{"compound": "A15 V3Co", "system": "Fe substitutional on vanadium, 1/24 substitution", "method": "PBEsol", "remark": "doubtful: the average over energy may be far from the value at the Fermi level itself, and can even change the other way", "density of states within about 0.4 eV of the Fermi energy [states/eV per atom]": 1.115}
{"compound": "ordered TiTa0.5Nb0.5Al6", "space_group": "P4/mmm", "system": "Hg substitutional on Al (next to 8 Al and 4 Nb), 8.33% Hg doping", "method": "HSE06", "density of states within about 0.4 eV of the Fermi energy [states/eV per atom]": 0.314}
{"compound": "Ni3InN", "space_group": "Pm-3m", "method": "r²SCAN-L", "density of states within about 0.4 eV of the Fermi energy [states/eV per atom]": 0.443}
{"compound": "Ru2IrCuAl4", "space_group": "P4/mmm", "system": "neutral antisite Cu on the Ru sublattice (site 2 of 2), 32-atom simulation cell", "method": "r²SCAN+rVV10", "density of states within about 0.4 eV of the Fermi energy [states/eV per atom]": 0.301}
{"compound": "SrPt3", "space_group": "R-3m", "system": "neutral O interstitial, 36-atom cell", "method": "PBEsol", "density of states within about 0.4 eV of the Fermi energy [states/eV per atom]": 0.558}
{"compound": "Nb2CoAl3", "space_group": "P63/mmc", "method": "optB86b-vdW", "density of states within about 0.4 eV of the Fermi energy [states/eV per atom]": 0.694}
{"compound": "MgHfPd2", "space_group": "P63/mmc", "system": "Cu substitutional on Pd, 1/16 substitution", "method": "r²SCAN+SOC", "density of states within about 0.4 eV of the Fermi energy [states/eV per atom]": 0.564}
{"compound": "Hf2Ni2Sn", "space_group": "P42/mnm", "system": "(100) surface, 10.5 Å film", "method": "PBEsol", "density of states within about 0.4 eV of the Fermi energy [states/eV per atom]": 0.666}
{"compound": "MgY8S4", "space_group": "C2/m", "method": "HISS", "density of states within about 0.4 eV of the Fermi energy [states/eV per atom]": 0.546}
{"compound": "Ca2Pt3InGa4", "space_group": "P-4m2", "system": "neutral Pt vacancy (8-fold site), 30-atom cell", "method": "SCAN+rVV10", "density of states within about 0.4 eV of the Fermi energy [states/eV per atom]": 0.434}
{"compound": "SnSi3CGe3", "space_group": "Pm", "system": "Bi substituting for Ge (site 3 of 6), 1 in 12", "method": "r²SCAN", "density of states within about 0.4 eV of the Fermi energy [states/eV per atom]": 0.093}
{"compound": "PdSe", "space_group": "P42/m", "method": "OFR2", "density of states within about 0.4 eV of the Fermi energy [states/eV per atom]": 0.422}
{"compound": "V3CoNi2Si3", "space_group": "P3m1", "method": "WC", "density of states within about 0.4 eV of the Fermi energy [states/eV per atom]": 0.855}
{"compound": "Y3Pd2", "space_group": "R-3", "system": "neutral H in an interstitial position, 30-atom simulation cell", "method": "HSE06", "density of states within about 0.4 eV of the Fermi energy [states/eV per atom]": 0.766}
{"compound": "Sc3Hf4Zr4", "space_group": "P-1", "system": "neutral Hf-site vacancy (next to 6 Hf, 1 Sc and 5 Zr), 44-atom simulation cell", "method": "SG4", "density of states within about 0.4 eV of the Fermi energy [states/eV per atom]": 1.396}
{"compound": "CaPd12", "space_group": "P6/mmm", "system": "Cd substitutional on Pd (15-fold site), 8.33% Cd doping", "method": "WC", "remark": "doubtful", "density of states within about 0.4 eV of the Fermi energy [states/eV per atom]": 1.297}
{"compound": "Pt2Se3Te", "space_group": "Pm", "method": "rVV10", "density of states within about 0.4 eV of the Fermi energy [states/eV per atom]": 0.340}
{"compound": "fluorite-type AuAl2", "system": "Hf substitutional on Au, 12.5% Hf doping", "method": "TM", "remark": "doubtful: the k-mesh, or the interpolation on it, may be too coarse", "density of states within about 0.4 eV of the Fermi energy [states/eV per atom]": 0.317}
{"compound": "Cu3SbTe4", "space_group": "Pmn21", "method": "SCAN+rVV10", "density of states within about 0.4 eV of the Fermi energy [states/eV per atom]": 0.392}
{"compound": "SrScPd2Al", "space_group": "I-4m2", "system": "Ga substituting for Al, 1 in 5", "method": "r²SCAN+SOC", "density of states within about 0.4 eV of the Fermi energy [states/eV per atom]": 0.676}
{"compound": "Zr2Pt3S5Se5", "space_group": "P3m1", "system": "As substitutional on Se (site 5 of 5), 1/15 substitution", "method": "rVV10", "density of states within about 0.4 eV of the Fermi energy [states/eV per atom]": 0.198}
{"compound": "cubic perovskite BaNbO3", "space_group": "Pm-3m", "system": "Cs substitutional on Ba, 1/8 substitution", "method": "optPBE-vdW", "density of states within about 0.4 eV of the Fermi energy [states/eV per atom]": 0.275}
{"compound": "CoNi3Al4", "space_group": "Pmmm", "method": "OFR2", "density of states within about 0.4 eV of the Fermi energy [states/eV per atom]": 0.507}
{"compound": "HfZr3CN3", "space_group": "P4mm", "method": "r²SCAN", "density of states within about 0.4 eV of the Fermi energy [states/eV per atom]": 0.284}